First-principles data

## AlB2-type zirconium diboride, without spin polarization
r2SCAN results
density: 6.07 g/cm³
cohesive energy: 7.09 eV/atom
states at Fermi level: 0.092 per eV per atom
measured: ZrB2 (P6/mmm): cohesive energy 484.15 kcal/mol, or 6.9983 eV per atom (derived from the formation enthalpy); ZrB2 (hexagonal, P6/mmm): density 6.09 g/cm³ (from X-rays)

## Mg3Rh2Cd3 (R3m)
r2SCAN results
volume: 17.3 Å³/atom

## monoclinic Y2K2B2TeO10 (P21/c, No. 14)
r2SCAN results
density: 4.33 g/cm³
energy above competing phases: -3 meV/atom
cohesive energy: 5.77 eV/atom

## orthorhombic CuY2RbS4 (Cmcm, No. 63)
HSE06 results
calculated band gap: 1.93 eV

## ThSi2-type YSi2 (I41/amd), (112) surface
r²SCAN+rVV10 results
surface energy: 0.82 J/m2

## trigonal GaYTeO6 (P-31c, No. 163), start: r²SCAN
GW (G0W0@r²SCAN) results
calculated band gap: 6.09 eV

## triclinic Ba8Sr7MoO32 (11-1) surface (P1, No. 1)
r2SCAN results
surface energy: 0.39 J/m2

## K2V3O8 (P4bm), (100) surface
r²SCAN+U results
adsorption energy of H on an anion: -0.44 eV